Within r2SCAN+rVV10, ordered Cd0.25Hg0.375Zn0.375S (space group P3m1, #156) is found to have a hole mass (harmonic mean over directions) of 0.349 m_e.